First-principles data

a-SiO₂ slab with 4.1 surface OH per nm², tricarbonyl(cycloheptatriene)molybdenum adsorbed, simulation cell cross-section 1.45 nm² / transition-state theory on optB88-vdW//r2SCAN+rVV10 (remark: not checked against measurements; one patch of a glass that a learned potential made; the slab has a lower form) / Arrhenius activation energy of molecular desorption (250 °C): 1.28 eV / log10 of the rate constant of molecular desorption in s⁻¹ (150 °C): 4.0 / log10 of the rate constant of molecular desorption in s⁻¹ (250 °C): 6.9 / log10 of the rate constant of molecular desorption in s⁻¹ (350 °C): 8.8 / log10 of the rate constant of molecular desorption in s⁻¹ (450 °C): 10.2
a-Ta₂O₅ slab with 4.7 surface OH per nm², HfCl4 adsorbed on a full inhibitor layer of butanethiol (bound by BuSH + OH* → C4H9S* + H2O; 3.1 per nm²), simulation cell cross-section 1.27 nm² / transition-state theory on optB88-vdW//r2SCAN+rVV10 (remark: not checked against measurements; one patch of a glass that a learned potential made; the slab has a lower form; with estimated vibrations) / Arrhenius activation energy of molecular desorption (250 °C): 1.41 eV / log10 of the rate constant of molecular desorption in s⁻¹ (150 °C): 0.6 / log10 of the rate constant of molecular desorption in s⁻¹ (250 °C): 3.9 / log10 of the rate constant of molecular desorption in s⁻¹ (350 °C): 6.0
clean TiN(100) surface, MoCl5 adsorbed on a full inhibitor layer of butanal (bound by butanal → C4H7O* + ½ H2; 5.6 per nm²), simulation cell cross-section 1.78 nm² / transition-state theory on rev-vdW-DF2//r2SCAN+rVV10 (remark: not checked against measurements; each molecule is taken to wait as the bound ion; the adsorbed precursor is ionized, so this holds only at about one per cell; with estimated vibrations) / Arrhenius activation energy of molecular desorption (400 °C): 0.91 eV / log10 of the rate constant of molecular desorption in s⁻¹ (250 °C): 8.0 / log10 of the rate constant of molecular desorption in s⁻¹ (400 °C): 10.0 / log10 of the rate constant of molecular desorption in s⁻¹ (550 °C): 11.2
bare tungsten(110), bis(ethylcyclopentadienyl)ruthenium adsorbed on a full inhibitor layer of bis(dimethylamino)dimethylsilane (bound by SiMe2(NMe2)2 → SiC4H12N* + C2H6N*; 1.3 per nm²), simulation cell cross-section 1.48 nm² / transition-state theory on optB88-vdW//r2SCAN+rVV10 (remark: not checked against measurements; with estimated vibrations) / Arrhenius activation energy of molecular desorption (250 °C): 0.79 eV / log10 of the rate constant of molecular desorption in s⁻¹ (150 °C): 8.8 / log10 of the rate constant of molecular desorption in s⁻¹ (250 °C): 10.6 / log10 of the rate constant of molecular desorption in s⁻¹ (350 °C): 11.8
a-HfO₂ slab with 6.7 surface OH per nm², MoCl5 adsorbed on a full inhibitor layer of acetic acid (bound by AcOH + OH* → C2H3O2* + H2O; 6.7 per nm²), simulation cell cross-section 1.19 nm² / transition-state theory on HSE06-D3(BJ)//r2SCAN+rVV10 (remark: not checked against measurements; one patch of a glass that a learned potential made; with estimated vibrations) / Arrhenius activation energy of molecular desorption (400 °C): 1.35 eV / log10 of the rate constant of molecular desorption in s⁻¹ (250 °C): 6.1 / log10 of the rate constant of molecular desorption in s⁻¹ (400 °C): 9.0 / log10 of the rate constant of molecular desorption in s⁻¹ (550 °C): 10.8
bare Ru(0001), HfI4 adsorbed on a full inhibitor layer of butanethiol (bound by BuSH → C4H9S* + ½ H2; 5.7 per nm²), less one molecule per cell,, 1.57 nm² cell / transition-state theory on rev-vdW-DF2//r2SCAN+rVV10 (remark: not checked against measurements; it binds more strongly between the inhibitors; rates may be too high at low temperature; with estimated vibrations) / Arrhenius activation energy of molecular desorption (250 °C): 0.53 eV / log10 of the rate constant of molecular desorption in s⁻¹ (150 °C): 11.5 / log10 of the rate constant of molecular desorption in s⁻¹ (250 °C): 12.7
a-Si₃N₄ with 4.3 NH₂/nm² and 4.3 NH/nm², bis(acetylacetonato)dioxomolybdenum adsorbed, simulation cell cross-section 2.33 nm² / transition-state theory on rev-vdW-DF2//r2SCAN+rVV10 (remark: not checked against measurements; one patch of a glass that a learned potential made; the slab has a lower form) / Arrhenius activation energy of molecular desorption (250 °C): 0.91 eV / log10 of the rate constant of molecular desorption in s⁻¹ (150 °C): 8.6 / log10 of the rate constant of molecular desorption in s⁻¹ (250 °C): 10.7 / log10 of the rate constant of molecular desorption in s⁻¹ (350 °C): 12.1 / log10 of the rate constant of molecular desorption in s⁻¹ (450 °C): 13.1
hydroxylated monoclinic ZrO2(-111), with 4.5 bridging OH per nm², HfCl4 adsorbed on a full inhibitor layer of aniline (bound by aniline + OH* → C6H6N* + H2O; 2.3 per nm²), less one molecule per cell,, 1.33 nm² cell / transition-state theory on ωB97M-V//r2SCAN+rVV10 (remark: not checked against measurements; with estimated vibrations) / Arrhenius activation energy of molecular desorption (250 °C): 3.07 eV / log10 of the rate constant of molecular desorption in s⁻¹ (150 °C): -19.3 / log10 of the rate constant of molecular desorption in s⁻¹ (250 °C): -12.3 / log10 of the rate constant of molecular desorption in s⁻¹ (350 °C): -7.6
bare molybdenum(110), bis(diethylamino)silane adsorbed on a full inhibitor layer of aniline (bound by aniline → C6H6N* + ½ H2; 2.6 per nm²), simulation cell cross-section 1.54 nm² / transition-state theory on r2SCAN+rVV10 (remark: not checked against measurements; with estimated vibrations) / Arrhenius activation energy of molecular desorption (250 °C): 0.67 eV / log10 of the prefactor of molecular desorption in s⁻¹ (250 °C): 18.9 / log10 of the rate constant of molecular desorption in s⁻¹ (150 °C): 10.9 / log10 of the rate constant of molecular desorption in s⁻¹ (250 °C): 12.5
bare platinum(111), HfCl4 adsorbed on a full inhibitor layer of acetic acid (bound by AcOH → C2H3O2* + ½ H2; 7.2 per nm²), less one molecule per cell,, simulation cell cross-section 1.67 nm² / transition-state theory on rev-vdW-DF2//r2SCAN+rVV10 (remark: not checked against measurements; with estimated vibrations) / Arrhenius activation energy of molecular desorption (250 °C): 0.69 eV / log10 of the rate constant of molecular desorption in s⁻¹ (150 °C): 8.9 / log10 of the rate constant of molecular desorption in s⁻¹ (250 °C): 10.5 / log10 of the rate constant of molecular desorption in s⁻¹ (350 °C): 11.6
a-Al₂O₃ slab with 7.2 surface OH per nm², MoOF4 adsorbed on a full inhibitor layer of aniline (bound by aniline + OH* → C6H6N* + H2O; 4.5 per nm²), less one molecule per cell,, simulation cell cross-section 1.11 nm² / transition-state theory on r2SCAN+rVV10 (remark: not checked against measurements; one patch of a glass that a learned potential made; the adsorbed precursor has a lower state, perhaps behind a barrier; the slab has a lower form; with estimated vibrations) / Arrhenius activation energy of molecular desorption (400 °C): 1.14 eV / log10 of the prefactor of molecular desorption in s⁻¹ (400 °C): 18.0 / log10 of the rate constant of molecular desorption in s⁻¹ (250 °C): 7.1 / log10 of the rate constant of molecular desorption in s⁻¹ (400 °C): 9.5 / log10 of the rate constant of molecular desorption in s⁻¹ (550 °C): 11.1
Cu₂O(100) with 5.6 bridging OH/nm² (model of native copper oxide), HfCl4 adsorbed, simulation cell cross-section 1.43 nm² / transition-state theory on r2SCAN+rVV10 (remark: not checked against measurements) / Arrhenius activation energy of molecular desorption (250 °C): 1.71 eV / log10 of the prefactor of molecular desorption in s⁻¹ (250 °C): 17.1 / log10 of the rate constant of molecular desorption in s⁻¹ (150 °C): -3.2 / log10 of the rate constant of molecular desorption in s⁻¹ (250 °C): 0.7 / log10 of the rate constant of molecular desorption in s⁻¹ (350 °C): 3.3 / log10 of the rate constant of molecular desorption in s⁻¹ (450 °C): 5.2
bare copper(111), bis(ethylcyclopentadienyl)ruthenium adsorbed on a full inhibitor layer of 1-hexyne (bound by BuCCH → C6H9* + ½ H2; 6.1 per nm²), less one molecule per cell,, simulation cell cross-section 1.48 nm² / transition-state theory on optB88-vdW//r2SCAN+rVV10 (remark: not checked against measurements; with estimated vibrations) / Arrhenius activation energy of molecular desorption (250 °C): 0.89 eV / log10 of the rate constant of molecular desorption in s⁻¹ (150 °C): 7.6 / log10 of the rate constant of molecular desorption in s⁻¹ (250 °C): 9.7 / log10 of the rate constant of molecular desorption in s⁻¹ (350 °C): 11.0